Calculated properties

ordered Sn0.25Ge0.375Si0.375 (P3m1, #156), aluminum atom occupying a silicon lattice site (site 3 of 3), Al doping level: 8.33% by r2SCAN meta-GGA -> density of states within about 0.4 eV of the Fermi energy 0.082 states/eV per atom
Mg2SnSiO6 (R3) by RPBE -> calculated electronic band gap 3.65 eV
ordered Mg0.75Cd0.25 (Pm-3m, #221), (111) surface, 7.6 Å slab by DFT (PBEsol) -> average distance from each atom to its closest neighbor 3.103 Å, separation of the film's two opposite outermost atomic planes 5.285 Å, separation of the closest pair of atoms 3.092 Å
cubic potassium hexafluorosilicate (Fm-3m, #225), (110) surface, 11.4 Å slab by DFT (PBE) -> electron affinity χ 1.40 eV